First-principles data

Within r2SCAN+rVV10, Bi1 Se3 Si1 (#148) (temperature: 300 K) is found to have a median speed of heat-carrying phonons along the highest-κ direction of 1.5 km/s and a median lifetime of heat-carrying phonons along the direction of highest thermal conductivity of 27 ps.